Calculated properties

Within r2SCAN+rVV10, NbOI₂-type NbOClI monolayer, Cl above / I below (lowest-energy structure from a 1×2 supercell search, polar-phase lattice, space group P1) (remark: not checked against measurements; only roughly relaxed, and may have returned to the polar or another known form) is found to have an energy difference ΔE (this structure minus the polar one) of 1 meV per 8-atom cell, an absolute potential difference between the vacua on its two sides of 1.04 V and a thickness d (outermost atomic plane to outermost atomic plane) of 4.24 Å.
monolayer TiOF₂ in the NbOI₂ structure (in a form with the cell's two metals shifted opposite ways, on the polar form's lattice) was studied in LDA (remark: not checked against measurements; the polar form is unstable), where its energy difference ΔE (this structure minus the polar one) equals -30.18 meV per 8-atom cell.